Simulation summary

At the TM level, the HfBi2FeO6 (010) surface (P21/c, #14) (thickness t = 12.0 Å) shows an IP of 4.34 eV.